First-principles data

Within r²SCAN with HSE06 band edges, a Co-on-Ti substitution in tetragonal barium titanate (P4mm) (remark: By its imaginary polar vibration the perfect crystal would distort at 0 K, and these numbers are for the undistorted form) is found to have a transition level above valence band (0/-1) of 1.02 eV, a transition level below conduction band (0/-1) of 2.29 eV, a transition level above valence band (-1/-2) of 1.66 eV, a transition level below conduction band (-1/-2) of 1.65 eV, a transition level above valence band (-2/-3) of 3.06 eV and a transition level below conduction band (-2/-3) of 0.25 eV.

Within DD-RSH-CAM, the Se vacancy in rocksalt lead selenide (remark: further charges may be stable) is found to have a transition level above valence band (+2/0) of 0.33 eV and a transition level below conduction band (+2/0) of 0.19 eV.

A W-on-Ta substitution in aluminum tantalate (AlTaO₄) (C2/m) was studied in DD-RSH-CAM, where its transition level above valence band (0/-1) equals 5.85 eV and its transition level below conduction band (0/-1) equals 1.62 eV.

A vanadium-on-Hf substitution in polar orthorhombic hafnium oxide (Pca2₁) was studied in r²SCAN with HSE06 band edges (remark: further charges may be stable), where its transition level above valence band (+1/0) equals 2.17 eV, its transition level below conduction band (+1/0) equals 3.91 eV, its transition level above valence band (0/-1) equals 2.76 eV, its transition level below conduction band (0/-1) equals 3.32 eV, its transition level above valence band (-1/-2) equals 4.55 eV and its transition level below conduction band (-1/-2) equals 1.53 eV.

Within DD-RSH-CAM, the O vacancy in F₄MoO₂Rb₂ (Ama2) (remark: further charges may be stable) is found to have a transition level above valence band (+1/0) of 5.76 eV and a transition level below conduction band (+1/0) of 2.31 eV.

An As-on-Cd antisite defect in chalcopyrite cadmium silicon arsenide was studied in HSE06 (remark: further charges may be stable), where its transition level above valence band (+1/0) equals 0.90 eV, its transition level below conduction band (+1/0) equals 0.53 eV, its transition level above valence band (0/-1) equals 1.18 eV and its transition level below conduction band (0/-1) equals 0.25 eV.

A Te-on-Ga antisite defect in Ga₂GeTe (I4̄2d) was studied in HSE06, where its transition level above valence band (+1/0) equals 0.24 eV, its transition level below conduction band (+1/0) equals 0.89 eV, its transition level above valence band (0/-1) equals 0.55 eV and its transition level below conduction band (0/-1) equals 0.58 eV.

A N self-interstitial in N₆ScY₅ (C2/m) was studied in r²SCAN with HSE06 band edges (remark: further charges may be stable), where its transition level above valence band (+3/+2) equals 0.19 eV and its transition level above valence band (+2/+1) equals 0.22 eV.

Within DD-RSH-CAM, interstitial H in BaMg₂Sb₂ (P3̄m1) is found to have a transition level above valence band (+1/-1) of 0.55 eV and a transition level below conduction band (+1/-1) of 0.91 eV.

Interstitial Li in black phosphorus (Cmce) was studied in HSE06, where its transition level above valence band (+1/0) equals 0.51 eV and its transition level below conduction band (+1/0) equals 0.02 eV.

Within DD-RSH-CAM, a Zr-on-La substitution in CuLaS₂ (P2₁/c) (remark: further charges may be stable) is found to have a transition level above valence band (+1/0) of 1.85 eV, a transition level below conduction band (+1/0) of 0.61 eV, a transition level above valence band (0/-1) of 2.35 eV and a transition level below conduction band (0/-1) of 0.11 eV.

A Ta-on-Ge substitution in zincblende Ge₀.₅Si₀.₅ was studied in DD-RSH-CAM, where its transition level above valence band (+1/0) equals 0.16 eV, its transition level below conduction band (+1/0) equals 0.85 eV, its transition level above valence band (0/-1) equals 0.52 eV and its transition level below conduction band (0/-1) equals 0.49 eV.

Within HSE06, interstitial H in Bi₄Cu₃La₃ (I4̄3d) (remark: further charges may be stable) is found to have a transition level above valence band (+1/-1) of 0.44 eV and a transition level below conduction band (+1/-1) of 0.10 eV.

A complex of an As substitutional and a P substitutional in diamond (carbon) was studied in HSE06 (remark: As_C–P_C(0) is lower with its parts further apart; As_C–P_C(-1) is lower with its parts further apart), where its transition level above valence band (0/-1) equals 5.25 eV and its transition level below conduction band (0/-1) equals 0.05 eV.

A Ni-on-Cu substitution in Cu₈Se₆Si (Pmn2₁) (site 4b at 0.19 0.0 0.21) was studied in DD-RSH-CAM (remark: By its imaginary polar vibration the perfect crystal would distort at 0 K, and these numbers are for the undistorted form), where its transition level above valence band (+1/0) equals 0.85 eV and its transition level below conduction band (+1/0) equals 0.72 eV.

A Ti-on-Al substitution in zincblende aluminum phosphide (F4̄3m) was studied in DD-RSH-CAM, where its transition level above valence band (+1/0) equals 0.93 eV, its transition level below conduction band (+1/0) equals 1.58 eV, its transition level above valence band (0/-1) equals 2.23 eV and its transition level below conduction band (0/-1) equals 0.28 eV.